First-principles data

| crystal | case | theory | remark | result |
|---|---|---|---|---|
| Mo(110) with 0.9 F/nm² on the terrace | etch step *MoF2 + *F → MoF3(g) (the Mo is an adatom, and takes F from the terrace), 1.12 nm^2 surface supercell | r2SCAN+rVV10 | not checked against measurements; a structure isn't fully relaxed | reaction energy to the adsorbed products, before desorption 0.79 eV |
| hydrogen-covered 2×1 silicon (001) surface | band of the Ge-H stretch of GeH bonded to Ge and two Si (2 modes per cell) at the reacting site after the step H* + H* → H2(g) (with one atom from each of two neighbouring top atoms that aren't dimerised (GeH-H and GeH-H); each site atom also has an outer H), supercell cross-section 2.4 nm² | rev-vdW-DF2 | the product may have lower forms | intensity-weighted harmonic frequency ΣI_iω_i/ΣI_i 1982 cm^-1 |